We ran PBEsol+D3(BJ) on TlKF₂ (R3̄m) and found that its stiffness matrix element C13 is 35.12 GPa, its stiffness matrix element C33 is 62.78 GPa, its stiffness matrix element C44 is 25.13 GPa, its Hill-averaged Poisson ratio is 0.314, its polycrystalline longitudinal sound velocity is 3.226 km s⁻¹ and its transverse wave speed c_T in a polycrystalline solid is 1.679 km s⁻¹.
We ran DFT (LDA) on Na₃AuI₂ (I4/mmm) and found that its stiffness matrix element C13 is 7.99 GPa, its stiffness matrix element C33 is 48.37 GPa, its stiffness matrix element C44 is 5.17 GPa, its Hill-averaged Poisson ratio is 0.307, its polycrystalline longitudinal sound velocity is 2.625 km s⁻¹ and its transverse wave speed c_T in a polycrystalline solid is 1.385 km s⁻¹.
When Hf₂Ir (I4/mmm) is calculated with DFT (PBEsol), the stiffness matrix element C13 is 148.0 GPa, the stiffness matrix element C33 is 204.3 GPa, the stiffness matrix element C44 is 101.8 GPa, the isotropically averaged Drude plasma energy is 4.091 eV, the Drude ħω_p (ab-plane component) is 3.880 eV and the Drude plasma energy ħω_p along the c axis is 4.485 eV.
We ran DFT (PBEsol) on HfMgAl₂ (P4/mmm) and found that its stiffness matrix element C13 is 57.48 GPa, its stiffness matrix element C33 is 174.8 GPa, its stiffness matrix element C44 is 79.13 GPa, its isotropically averaged Drude plasma energy is 5.250 eV, its Drude ħω_p (ab-plane component) is 5.113 eV and its Drude plasma energy ħω_p along the c axis is 5.514 eV.
When LiBiTe₂ (R3̄m) is calculated with DFT (PBEsol), the stiffness matrix element C13 is 21.66 GPa, the stiffness matrix element C33 is 49.80 GPa, the stiffness matrix element C44 is 21.56 GPa, the Hill-averaged Poisson ratio is 0.248, the polycrystalline longitudinal sound velocity is 2.995 km s⁻¹ and the transverse wave speed c_T in a polycrystalline solid is 1.732 km s⁻¹.
When Al₆PAs₃Sb₂ (P4̄m2) is calculated with DFT (PBEsol), the stiffness matrix element C13 is 50.41 GPa, the stiffness matrix element C33 is 98.72 GPa, the stiffness matrix element C44 is 45.63 GPa, the Hill-averaged Poisson ratio is 0.272, the Vickers hardness (empirical model) is 5.427 GPa and the polycrystalline longitudinal sound velocity is 5.532 km s⁻¹.
We ran DFT (PBEsol) on ScPd₂Ga (P4/mmm) and found that its stiffness matrix element C13 is 126.4 GPa, its stiffness matrix element C33 is 184.1 GPa, its stiffness matrix element C44 is 45.27 GPa, its isotropically averaged Drude plasma energy is 5.162 eV, its Drude ħω_p (ab-plane component) is 5.537 eV and its Drude plasma energy ħω_p along the c axis is 4.316 eV.
When MgCd₂Zn₃Te₆ (P3m1) is calculated with DFT (PBEsol), the stiffness matrix element C13 is 28.42 GPa, the stiffness matrix element C33 is 79.11 GPa, the stiffness matrix element C44 is 14.16 GPa, the Hill-averaged Poisson ratio is 0.328, the polycrystalline longitudinal sound velocity is 3.498 km s⁻¹ and the transverse wave speed c_T in a polycrystalline solid is 1.768 km s⁻¹.
We ran DFT (PBEsol) on CaPtWO₆ (P312) and found that its stiffness matrix element C13 is 76.10 GPa, its stiffness matrix element C33 is 106.1 GPa, its stiffness matrix element C44 is 44.10 GPa, its Hill-averaged Poisson ratio is 0.322, its polycrystalline longitudinal sound velocity is 4.735 km s⁻¹ and its transverse wave speed c_T in a polycrystalline solid is 2.428 km s⁻¹.
When ordered Ge₀.₄Sn₀.₆S₁.₄Se₀.₆ (P3m1) is calculated with r²SCAN+D3(BJ), the stiffness matrix element C13 is 11.60 GPa, the stiffness matrix element C33 is 29.20 GPa, the stiffness matrix element C44 is 9.25 GPa and the Hill-averaged Poisson ratio is 0.246.
When MgHfGa₂ (P4/mmm) is calculated with DFT (LDA), the stiffness matrix element C13 is 70.15 GPa, the stiffness matrix element C33 is 197.7 GPa, the stiffness matrix element C44 is 67.87 GPa, the Hill-averaged Poisson ratio is 0.239, the polycrystalline longitudinal sound velocity is 4.739 km s⁻¹ and the transverse wave speed c_T in a polycrystalline solid is 2.776 km s⁻¹.
When MgLu₂IrO₆ (R3̄) is calculated with DFT (PBEsol), the stiffness matrix element C13 is 79.57 GPa, the stiffness matrix element C33 is 118.4 GPa, the stiffness matrix element C44 is 45.27 GPa, the largest atomic spin magnetic moment is 0.393 Bohr magnetons, the Hill-averaged Poisson ratio is 0.312 and the polycrystalline longitudinal sound velocity is 4.479 km s⁻¹.
When AgLi₄NBr₂ (R3̄m) is calculated with hybrid DFT (HSE06), the stiffness matrix element C13 is 24.83 GPa, the stiffness matrix element C33 is 72.14 GPa, the stiffness matrix element C44 is 13.76 GPa, the Hill-averaged Poisson ratio is 0.316, the polycrystalline longitudinal sound velocity is 3.957 km s⁻¹ and the transverse wave speed c_T in a polycrystalline solid is 2.051 km s⁻¹.
We ran HSEsol on Y2SnS (R-3m) and found that its stiffness matrix element C13 is 84.10 GPa, its stiffness matrix element C33 is 115.2 GPa, its stiffness matrix element C44 is 41.01 GPa, its Hill-averaged Poisson ratio is 0.394, its polycrystalline longitudinal sound velocity is 4.207 km s⁻¹ and its transverse wave speed c_T in a polycrystalline solid is 1.763 km s⁻¹.
When BGaAlP₃ (P3m1) is calculated with DFT (PBEsol), the stiffness matrix element C13 is 51.73 GPa, the stiffness matrix element C33 is 234.7 GPa, the stiffness matrix element C44 is 52.42 GPa, the Hill-averaged Poisson ratio is 0.250, the Vickers hardness (empirical model) is 9.014 GPa and the polycrystalline longitudinal sound velocity is 7.474 km s⁻¹.
When LiHf2Ti (P4/mmm) is calculated with hybrid DFT (HSE06), the stiffness matrix element C13 is 41.75 GPa, the stiffness matrix element C33 is 67.59 GPa, the stiffness matrix element C44 is 46.22 GPa, the Hill-averaged Poisson ratio is 0.204, the polycrystalline longitudinal sound velocity is 3.753 km s⁻¹ and the transverse wave speed c_T in a polycrystalline solid is 2.288 km s⁻¹.
We ran DFT (PBEsol) on Sc2SbSe (R3m) and found that its stiffness matrix element C13 is 56.04 GPa, its stiffness matrix element C33 is 147.8 GPa, its stiffness matrix element C44 is 50.83 GPa, its isotropically averaged Drude plasma energy is 2.892 eV, its Drude ħω_p (ab-plane component) is 3.267 eV and its Drude plasma energy ħω_p along the c axis is 1.932 eV.
We ran DFT (PBEsol) on Al2SiTe (I-42d) and found that its stiffness matrix element C13 is 42.86 GPa, its stiffness matrix element C33 is 86.53 GPa, its stiffness matrix element C44 is 36.65 GPa, its Hill-averaged Poisson ratio is 0.281, its polycrystalline longitudinal sound velocity is 5.359 km s⁻¹ and its transverse wave speed c_T in a polycrystalline solid is 2.959 km s⁻¹.
We ran hybrid DFT (HSE06) on ordered SrMg₀.₅Zn₀.₅ (P4mm) and found that its stiffness matrix element C13 is 13.08 GPa, its stiffness matrix element C33 is 33.12 GPa, its stiffness matrix element C44 is 10.13 GPa, its Hill-averaged Poisson ratio is 0.254, its polycrystalline longitudinal sound velocity is 3.320 km s⁻¹ and its transverse wave speed c_T in a polycrystalline solid is 1.905 km s⁻¹.
We ran DFT (PBEsol) on NiCuAl₂ (P3m1) and found that its stiffness matrix element C13 is 84.73 GPa, its stiffness matrix element C33 is 251.0 GPa, its stiffness matrix element C44 is 49.61 GPa, its isotropically averaged Drude plasma energy is 6.124 eV, its Drude ħω_p (ab-plane component) is 5.775 eV and its Drude plasma energy ħω_p along the c axis is 6.769 eV.
When KIn₂ClBr₂ (I4/mmm) is calculated with hybrid DFT (HSE06), the stiffness matrix element C13 is 7.72 GPa, the stiffness matrix element C33 is 31.18 GPa, the stiffness matrix element C44 is 3.55 GPa, the Hill-averaged Poisson ratio is 0.330, the polycrystalline longitudinal sound velocity is 2.635 km s⁻¹ and the transverse wave speed c_T in a polycrystalline solid is 1.329 km s⁻¹.
We ran DFT (PBEsol) on MoMn₃Ge₂C₂ (P3m1) and found that its stiffness matrix element C13 is 164.2 GPa, its stiffness matrix element C33 is 318.2 GPa, its stiffness matrix element C44 is 110.8 GPa, its largest atomic spin magnetic moment is 1.684 Bohr magnetons, its Hill-averaged Poisson ratio is 0.307 and its polycrystalline longitudinal sound velocity is 6.413 km s⁻¹.
We ran DFT (PBEsol) on LiTaO₂ (P6₃/mmc) and found that its stiffness matrix element C13 is 46.43 GPa, its stiffness matrix element C33 is 254.8 GPa, its stiffness matrix element C44 is 63.36 GPa, its Hill-averaged Poisson ratio is 0.228, its polycrystalline longitudinal sound velocity is 5.770 km s⁻¹ and its transverse wave speed c_T in a polycrystalline solid is 3.427 km s⁻¹.
When TiIrNiZn (I4̄m2) is calculated with DFT (PBEsol), the stiffness matrix element C13 is 193.7 GPa, the stiffness matrix element C33 is 274.7 GPa, the stiffness matrix element C44 is 114.9 GPa, the isotropically averaged Drude plasma energy is 4.586 eV, the Drude ħω_p (ab-plane component) is 2.340 eV and the direction-averaged ρλ is 12.89 10⁻¹⁶ Ω m².
When ordered Na₀.₅Li₀.₅Se (P6̄m2) is calculated with DFT (LDA), the stiffness matrix element C13 is 15.86 GPa, the stiffness matrix element C33 is 139.1 GPa, the stiffness matrix element C44 is 2.48 GPa and the Hill-averaged Poisson ratio is 0.391.
When Cs3RbS2 (P-4m2) is calculated with DFT (PBEsol), the stiffness matrix element C13 is 9.92 GPa, the stiffness matrix element C33 is 28.59 GPa, the stiffness matrix element C44 is 5.10 GPa, the Hill-averaged Poisson ratio is 0.321, the polycrystalline longitudinal sound velocity is 2.616 km s⁻¹ and the transverse wave speed c_T in a polycrystalline solid is 1.342 km s⁻¹.
When ordered Cs₀.₅Rb₀.₅MgP (P4mm) is calculated with DFT (PBEsol), the stiffness matrix element C13 is 13.69 GPa, the stiffness matrix element C33 is 26.14 GPa, the stiffness matrix element C44 is 12.62 GPa, the Hill-averaged Poisson ratio is 0.202, the polycrystalline longitudinal sound velocity is 3.793 km s⁻¹ and the transverse wave speed c_T in a polycrystalline solid is 2.318 km s⁻¹.
We ran DFT (PBEsol) on AuCu2VSe4 (P-42m) and found that its stiffness matrix element C13 is 21.56 GPa, its stiffness matrix element C33 is 80.81 GPa, its stiffness matrix element C44 is 15.96 GPa, its Hill-averaged Poisson ratio is 0.279, its polycrystalline longitudinal sound velocity is 3.242 km s⁻¹ and its transverse wave speed c_T in a polycrystalline solid is 1.794 km s⁻¹.
When ScIrGa (P6̄m2) is calculated with DFT (PBEsol), the stiffness matrix element C13 is 72.21 GPa, the stiffness matrix element C33 is 209.9 GPa, the stiffness matrix element C44 is 30.26 GPa, the isotropically averaged Drude plasma energy is 4.932 eV, the Drude ħω_p (ab-plane component) is 5.662 eV and the Drude plasma energy ħω_p along the c axis is 2.979 eV.
When Ga₂AlP₂As (I4̄m2) is calculated with DFT (PBEsol), the stiffness matrix element C13 is 58.62 GPa, the stiffness matrix element C33 is 122.5 GPa, the stiffness matrix element C44 is 60.02 GPa, the Hill-averaged Poisson ratio is 0.255, the Vickers hardness (empirical model) is 7.118 GPa and the polycrystalline longitudinal sound velocity is 5.994 km s⁻¹.
When InGaAlN₃ (P6₃mc) is calculated with DFT (PBEsol), the stiffness matrix element C13 is 95.62 GPa, the stiffness matrix element C33 is 344.6 GPa, the stiffness matrix element C44 is 67.93 GPa, the Hill-averaged Poisson ratio is 0.288, the Vickers hardness (empirical model) is 12.55 GPa and the polycrystalline longitudinal sound velocity is 7.021 km s⁻¹.
When NbRuAl (P-6m2) is calculated with DFT (PBEsol), the stiffness matrix element C13 is 119.1 GPa, the stiffness matrix element C33 is 322.8 GPa, the stiffness matrix element C44 is 6.41 GPa and the Hill-averaged Poisson ratio is 0.428.